Calculations on SrAg2GeSe4 in I222 with the study of doping limits (r2SCAN+rVV10, against HSE06's band edges) yield a CBM energy minus n-type Fermi-level pinning energy of 0.85 eV and a p-type pinning energy relative to the VBM of -1.11 eV.
With r2SCAN, we obtain for the (100) surface of BiAsS3 in Pna21 a specific surface energy of 0.1 J m-2.
With derived from HSE06, and from the study of self-trapping (r2SCAN+rVV10, with the carrier's self-interaction removed), with any spin-orbit correction, we obtain for Li7NbO6 in R3 a calculated separation of the self-trapped hole level from the CBM (any SOC correction included in the gap) of 3.06 eV.
Calculations on gallium dissolved at low concentration in alpha-titanium silicon carbide with r2SCAN yield a solution energy of Ga on the C site of 3.53 eV, a heat of solution of gallium on the carbon sublattice at the solubility limit of 4.10 eV and a volume change per Ga atom substituting for C of 12.7 Å^3.
With r2SCAN, we obtain for HfSe in P-6m2 a calculated energy gap of 0.0 eV.
Calculations on Cu_i in PtSi64 in R-3m with r2SCAN (remark: may include the filling of a band) yield a binding energy E_b of one inserted Cu atom of -1.22 eV.
Calculations on Ag2In2TeSe3 in C2 with r2SCAN+rVV10 yield a formation energy of -0.4 eV atom⁻¹.
With r2SCAN+U+rVV10, we obtain for Ni3O4 in Cmmm a cell volume per atom of 10 Å³/atom.